Computed values

r2SCAN gives Zr6CN5 (space group C2/m, No. 12) (+1% uniaxial strain along [010]) a cell volume per atom of 12.3 Å³ per atom.